Calculations on wurtzite BeTe with GGA-PBEsol yield a lowest optical phonon frequency at Γ (imaginary shown as negative) of 65.54 cm⁻¹, a directionally averaged lattice thermal conductivity κL at 300 K of 68.09 W m-1 K-1, a lattice thermal conductivity κ⊥ (normal to c) at 300 K of 69.19 W m-1 K-1, a c-axis phonon thermal conductivity κph at T = 300 K of 65.89 W m-1 K-1 and a direction-averaged lattice contribution to the thermal conductivity at 300 K with every element isotopically pure of 133.4 W m-1 K-1.

Calculations on BaCd4La [F-43m] with BEEF-vdW yield a formation energy of -0.30 eV atom⁻¹.

With HSE, we obtain for monoclinic LaYTa2O8 [P2, #3] a formation energy of -3.37 eV atom⁻¹.

Calculations on tetragonal BaFeRhP2 [I-4m2, #119] with optPBE-vdW yield a DOS near EF (about ±0.4 eV) of 0.539 states/eV per atom.